Calculated properties

At the LAK level, Pb2MgCdSn2Se6 [C2] shows a median energy of the optical transitions of 3.245 eV. At the DFT-HSE06 level, Ag3Sc2AlO6 [C2/m] shows a median energy of the optical transitions of 6.869 eV. At the DFT-PBEsol level, monoclinic ordered PbSe0.375S0.625 [P2/m, #10] shows a median energy of the optical transitions of 2.579 eV. At the EV93 level, Li4HfTi3Rh4Pb4 [P-43m] shows a median energy of the optical transitions of 2.495 eV. At the DFT-PBEsol level, TiSn3S6Se2 [R-3m] shows a median energy of the optical transitions of 2.943 eV. At the LC-ωPBE level, tetragonal AuCl6CsCuRb [I-4m2, #119] shows a median energy of the optical transitions of 8.139 eV. According to DFT-PBEsol, tetragonal S5SnSr4 [I4/m, #87] has a median energy of the optical transitions of 4.492 eV. At the mTASK level, orthorhombic CdS2SeZn2 [Cmc21, #36] shows a median energy of the optical transitions of 7.906 eV.